Computed values

Task: estimate the DFT (r2SCAN) result for SnLa₂F₈ in #12.
Answer: me* 3.90 m_e